First-principles data

Formula  Space group  Case  Functional  Energy relative to the unstrained cell [meV/atom]  Mean in-plane stress, positive in tension [GPa]
SnZrO3  R3m  +0.5% biaxial strain in the (0001) plane  GGA-PBEsol  0.529  1.321
GaAl  R-3m  -3% biaxial strain in the (10-10) plane  MACE-MPA-0 (machine-learned potential)  7.859  -2.298